Calculated properties

According to rev-vdW-DF2, the reaction SiH3Cl* → SiH2Cl* + H* on Si-terminated PtSi(011) (axes b < a < c) precovered with 3.8 CH2CHCH2 per nm² (1.58 nm² cell) (remark: this method missed its lab check on clean surfaces' barriers; it binds differently on the clean surface) has an E_TS(covered) − E_TS(clean), both relative to the gas phase of 0.44 eV.
According to rev-vdW-DF2, the surface reaction SiH3N(CH3)2_ad → SiH2N(CH3)2_ad + H_ad on Si-terminated WSi2(112) (tetragonal phase) in the presence of 6.4 coadsorbed Br per nm² (1.24 nm² cell) (remark: this method missed its lab check on clean surfaces' barriers; the layer has a lower arrangement that the search missed; the surface itself rearranges; the layer rearranges into a higher form than its reference, and a lower one may exist; DFT didn't follow the whole path; it binds differently on the clean surface) has an E_TS(covered) − E_TS(clean), both relative to the gas phase of 1.54 eV.